DFT results

[ωB97M-V/SMD//B3LYP-D4 with 12 explicit outer waters and a learned potential's vibrations] aqueous conversion of [Bi(NH3)(OH)(H2O)4]²⁺ (octahedral, singlet) to [Bi(NH3)(OH)(H2O)5]²⁺ (pentagonal bipyramidal, singlet), balanced by liquid water (remark: not checked against measurements; unsure by about 10 kJ/mol): standard Gibbs energy change (ΔG°, 25 °C) = 24.0 kJ mol⁻¹
[rev-vdW-DF2] AlCl2I adsorbed on Al-terminated Al3Ta(110): shortest Al-Ta distance (adsorbate Al, surface Ta) = 2.72 Å, shortest adsorbate-surface Al-Al bond length = 2.95 Å, shortest Cl-Al distance (adsorbate Cl, surface Al) = 2.40 Å, adsorbate Al–Cl bond length = 2.34 Å, adsorbate Al–I bond length = 2.59 Å
[transition-state theory on r2SCAN+rVV10] clean W(110), reaction [I]* + HfCp(NMe2)3 → NMe2* + [I]Hf(C5H5)(NMe2)2 (HfCp(NMe2)3 = (cyclopentadienyl)tris(dimethylamido)hafnium) at a full inhibitor layer of iodoethane (bound by EtI → C2H4* + I* + ½ H2; 2.7 per nm²), 1.48 nm² cell, gas at 10 Pa (remark: not checked against measurements; with estimated vibrations): log10(ν / s⁻¹) of the reaction out of the adsorbed state at 250 °C = 8.2, log10 of the forward rate constant from the adsorbed state (s⁻¹) at 250 °C = -7.9
[rev-vdW-DF2] pristine (100) face of TiN, ordered monolayer of the thiol C12H26S (R-SH → RS* + ½ H2, R = dodecyl), 3.2 molecules per nm², 2 per cell (remark: this kind of calculation missed its lab check): monolayer thickness (top atom of the uncoated surface to top atom of the molecules, excluding H) = 10.8 Å
[r2SCAN+rVV10 with PBEsol's Born charges and ε∞] rutile TiO2 supercell (8 formula units) containing 1 oxygen vacancy and 2 Ga substituting for Ti, lowest arrangement found, (001) film at -2% biaxial strain, space group Cm, the ideal rutile cell's axes a ≤ b, single domain at 0 K and fixed strain (remark: this method missed its lab check; functionals disagree on whether it's polar; undoped rutile TiO2 comes out much too soft): orientationally averaged static dielectric constant = 108, static k value in the film thickness direction = 54.5, a-axis static dielectric constant = 135, static κ along the b axis = 135, c-axis static κ = 54.5
[PBE0-D3(BJ)] gaseous Cu(dmp), dmp: 3-dimethylaminopropyl: molecular dipole = 3.66 D, highest occupied molecular orbital eigenvalue, ε_HOMO = -4.68 eV, calculated H-L gap = 3.73 eV, zero-point correction = 437.5 kJ mol⁻¹, standard molar entropy at 298 K = 389 J/(mol K), harmonic wavenumber of the strongest infrared band = 2981 cm-1
[optB88-vdW//r2SCAN+rVV10] clean Ru(0001), reaction [C5H6O2]H* + Hf(NMe2)4 → [C5H6O2]Hf(NMe2)3* + HNMe2 (Hf(NMe2)4 = tetrakis(dimethylamido)hafnium) at a full inhibitor layer of acetylacetone (enol) (bound by Hacac → C5H7O2* + ½ H2; 2.5 per nm²), 1.57 nm² cell (remark: not checked against measurements): ETS relative to the separated reactants = -0.55 eV, activation barrier from the adsorbed state = 0.61 eV, energy of the adsorbed products relative to the separated reactants = -1.86 eV, energy of the separated products relative to the separated reactants = -1.15 eV
[HSE06 ΔSCF on r2SCAN geometries] sapphire (Al2O3), N_O–V_O complex, charge +3, atom: N with 1 O at 1.56 Å and 2 Al at 1.80 Å, part of the defect (remark: such values missed their lab check): N 1s core-level shift with respect to N_O in the -1 charge state = 5.26 eV
[GGA-PBEsol] Ga0.75Sc0.25N in the layered hexagonal phase constrained flat, with anion-site O at 12.5% and compensating cation vacancies at 4.17% of cation sites, stress-free, one quasi-random Ga34Sc12N42O6 cell (remark: the same calculation in HSE06 missed its lab check): calculated band gap (counting any defect levels) = 1.68 eV
[r2SCAN meta-GGA] amorphous indium gallium zinc oxide (In:Ga:Zn = 3:2:1 in atomic ratio) with interstitial hydrogen, 174-atom sample no. 5, Fermi level at the conduction band minimum, against ½H2 (remark: a learned potential made the glass; the activation energy is too high, to judge by measurements): E_f + Em (lowest formation energy, long-range migration barrier), q = +1 = -0.02 eV
[PBE0-D3(BJ)] gas-phase reaction Zn(OtBu)2 + HF → ZnF(OtBu) + tBuOH (remark: not checked against measurements): 298 K reaction enthalpy = -28.7 kJ mol⁻¹, entropy of reaction, ΔS_rxn (T = 298 K, P = 1 bar) = 34 J/(mol K)
[HSE06 hybrid DFT] silicon in place of carbon close to where SiO2 meets the polar surfaces of the 4H polytype of SiC, 5.8 Å into the 4H-SiC from interface 2, the C face, (000-1), of 4H-SiC against SiO2, at a site bonded to 4 Si (remark: one site in one model): net spin polarization N↑ − N↓ in charge state +1 = 1 μB, shortest bond distance from the Si atom, to a neighboring Si, charge state +1 = 2.166 Å, intrinsic atomic orbital (IAO) partial charge of Si in charge state +1 = -0.11 e, Hirshfeld spin moment of the Si atom carrying the most spin, charge state +1 = 0.22 μB
[rev-vdW-DF2 on r2SCAN+rVV10 geometries] one He atom on free-standing monolayer h-BN with a ten-atom hole (two fused rings) whose 8 rim atoms each carry one H, the relaxed defect's two sides differ, and one is called the upper (remark: r2SCAN+rVV10 missed its lab check on the few such cases measured; partly strain, at r2SCAN+rVV10's lattice constant): permeation transition-state energy relative to the gas phase = 0.032 eV, barrier to pass through the sheet from its physisorption well on the upper side = 0.057 eV
[r2SCAN+rVV10] Si(001)-2×1 with adsorbed H on all spectator sites, band of the Ge-B stretch of BH2 bonded to Ge and Si (mixed with the bend of SiH bonded to B and two Si; one mode per cell) at the reacting site after the step BH3(g) → BH2* + H* (at the two atoms of one dimer (bare Si and bare Ge)), 2.4 nm² cell (remark: the product may have lower forms): harmonic frequency = 536 cm-1
[PBE0-D3(BJ)//ωB97X-D3(BJ)] reaction AlH(NH2)2(g) + e⁻ → Al(NH2)2⁻(g) + H(g) (remark: not checked against measurements): 0 K thermochemical limit for the reaction = 2.57 eV
[ωB97M-V//ωB97X-D3(BJ)] ZrH⁻ + Cl dissociation channel of isolated ZrHCl⁻ (remark: not checked against measurements): energy of dissociation at 0 K = 5.63 eV
[HSE06 on r2SCAN geometries] amorphous multicomponent oxide with In, Ga and Zn cations in a mole ratio of 1:1:2, Zn atom (bonded to 4 O at 1.89 to 2.44 Å), defect-free, quenched sample 5 (remark: such values missed their lab check; a learned potential made the glass): C_Q(⁶⁷Zn) = 43.4 MHz
[r2SCAN with spin–orbit coupling + Boltzmann transport with a constant relaxation time] C15 LuIr2, r2SCAN structure (remark: the same calculation in r2SCAN missed its lab check on Hall coefficients for a constant mean free path; the mean Hall coefficient's sign depends on the scattering that is assumed): ordinary RH (295 K, B → 0) = -10.6 ×10⁻¹⁰ m³/C
[RPBE on r2SCAN geometries] NiAl (Pm-3m), Ta diffusion via vacancies, on Al's site, paired with a vacancy of Al, rich limits set by the pure elements or spontaneous vacancies, ignoring other compounds (remark: the same calculation in r2SCAN missed its lab check; an upper bound; diffusion in real samples may be far faster): Ea for diffusion, equilibrium cv, Ni-rich = 2.41 eV, Ea for diffusion, equilibrium cv, Al-rich = 3.45 eV
[transition-state theory on ωB97M-V//r2SCAN+rVV10] LiF(100), ligand transfer F* + AlCl(CH3)2 → CH3* + AlFCl(CH3), which hands CH3 to a top Li atom (originally bonded to 5 F), 1.18 nm² cell (remark: r2SCAN+rVV10 missed its lab check on barriers; a higher saddle may lie on the way; a lower path may exist; the products lie above the transition state): log10 of the rate in s⁻¹ at which a free site reacts over the barrier with the gas at 1 Torr, 250 °C = -8.5, log10 of the rate in s⁻¹ at which a free site reacts over the barrier with the gas at 1 Torr, 350 °C = -7.3, log10 of the rate constant (s⁻¹) from the adsorbed state at 150 °C = -13.1, log10 of the rate constant (s⁻¹) from the adsorbed state at 250 °C = -8.4, log10 of the rate constant (s⁻¹) from the adsorbed state at 350 °C = -5.2
[r2SCAN+rVV10] free-standing rs-MgO(100) (bulk space group Fm-3m, thickness of 8 cation layers), 2×2 cell, with 4 H2O taken up on each face per 35 Å² cell (remark: not checked against measurements): percentage change from bulk in the separation of cation layers 1 and 2 (labelled from the surface inwards, mean of upper and lower faces) = 2.1 %, percentage change from bulk in the separation of cation layers 2 and 3 (labelled from the surface inwards, mean of upper and lower faces) = -0.2 %, percentage change from bulk in the separation of cation layers 3 and 4 (labelled from the surface inwards, mean of upper and lower faces) = 0.2 %, percentage change from bulk in the separation of cation layers 4 and 5 (labelled from the surface inwards, mean of upper and lower faces) = 0.0 %
[DD-PBE0 on HSE06 geometries] wurtzite GaN (P63mc), As on N's site next to a vacancy of N, charge 0, spin 1/2, about Cs symmetry, nucleus: Ga with 4 N at 1.92 to 1.94 Å, 6.19 Å from the atom with the most spin: ⁶⁹Ga quadrupolar coupling constant CQ = 3.61 MHz, N↑ − N↓ in the atom's Voronoi cell = 0.011 electrons
[ωB97M-V//ωB97X-D3(BJ)] gas-phase reaction GeF2(NH2)⁻ → GeF(NH2) + F⁻ (remark: not checked against measurements): energy of dissociation at 0 K = 2.57 eV
[r2SCAN+rVV10] a free-standing (011) film of 8 cation layers cut from polar orthorhombic (Pca21) ZrO2, polar axis c, with 1 × (O replaced by NH) on each face per 38 Å² cell, faces named by its polarization as cut (remark: not checked against measurements; the film left that phase as it relaxed, and what it became depends on the search; sensitive to the arrangement of H): vacuum level (VL) offset of the +P face with respect to the −P face = 0.00 eV
[r2SCAN+rVV10] surface of amorphous InGaZnO4, initially clean, on which O atoms at an areal density of 3.4 nm⁻² have each been replaced with 2 F, removal of one surface atom as GaF3(g), 1.16 nm² cell (remark: not checked against measurements; a rebuilt layer, which a real surface needn't reach; an upper bound; one patch of a glass that a learned potential made): E_rem, lowest value among the sites found, any ligands sourced from the surface = 5.31 eV
[RPBE//rev-vdW-DF2] Br atom transfer from adsorbed SiHBr3 to the Si-terminated NbSi2(10-12) surface, leaving SiHBr2* (remark: a lower path, on which other bonds change too, may exist; further bonds break past the saddle; the reactant is unbound in this method, so this means little): barrier height from the adsorbed reactant to the transition state = 0.40 eV
[ωB97M-V//ωB97X-D3(BJ)] gas-phase insertion reaction of SiH2 with RhCl3 giving Rh(SiH2Cl)Cl2: Eckart tunnelling correction κ at 100 °C for the highest transition state in the singlet channel = 1, Eckart tunnelling correction κ at 200 °C for the highest transition state in the singlet channel = 1, Eckart tunnelling correction κ at 300 °C for the highest transition state in the singlet channel = 1, Eckart tunnelling correction κ at 400 °C for the highest transition state in the singlet channel = 1
[ωB97M-V//r2SCAN+rVV10] BaF2(111), reaction Ba* + F* + CH4(g) → Ba(CH3)* + HF(g) at a top Ba atom (originally bonded to 7 F), 1.48 nm² cell (remark: not checked against measurements): ligand-uptake reaction energy = 3.10 eV
[r2SCAN ΔSCF] amorphous multicomponent oxide with In, Ga and Zn cations in a mole ratio of 1:1:4, Zn atom (neighbours O at 1.87, 1.88, 2.07 and 2.21 Å; nearest metal Zn at 2.88 Å; 2.3 Å from the defect) at an O vacancy (charge +2; the missing O was bonded to 1 Ga and 3 Zn; nearest metals Zn at 1.8 Å, Zn at 2.3 Å, Zn at 2.3 Å, Ga at 2.3 Å and Ga at 3.2 Å) (remark: not checked against measurements; a learned potential made the glass; includes a lasting rearrangement of the glass; without the cell's charged background, about 0.2 eV higher per unit of positive charge): ΔBE(Zn 2p) relative to the Zn mean in the defect-free film = -0.13 eV
[r2SCAN with semicore states] amorphous In-Ga-Zn oxide (In:Ga:Zn = 5:1:6), In atom (bonded to 6 O at 2.12 to 2.36 Å), defect-free, quenched sample 4 (remark: such values missed their lab check, which had only other elements; a learned potential made the glass; the sign means little, as η is near 1): nuclear quadrupole interaction constant C_Q(¹¹⁵In) = -189 MHz
[r2SCAN on r2SCAN+rVV10 geometries] clean Mo(110), surface Mo atom (bonded to 10 Mo, and to Cl and Sn of the adsorbate; 0.1 Å above the adsorbate-free surface's top heavy atom; one of 3 alike) beside reacted SnCl4 (split into Sn (on Mo) and 4 × Cl (on Mo)), coverage 0.89 per nm² (remark: other products may be lower): ground-state Bader charge of Mo = 0.18 e, Bader charge of Mo with the core hole (hole charge included) = -0.27 e, highest minus lowest initial-state Mo 3d5/2 core-level shift (CLS) among like atoms = 0.08 eV
[scalar-relativistic r2SCAN] an isolated pair of neutral Li and Zn atoms, lowest electronic state found, classical scattering by the repulsive part of the potential, Zn striking Li at rest, by laboratory energy (remark: not checked against measurements): nuclear contribution to the stopping cross section at 1042 eV = 285 eV Å², nuclear contribution to the stopping cross section at 3126 eV = 429 eV Å², nuclear contribution to the stopping cross section at 10421 eV = 570 eV Å², nuclear contribution to the stopping cross section at 31262 eV = 660 eV Å²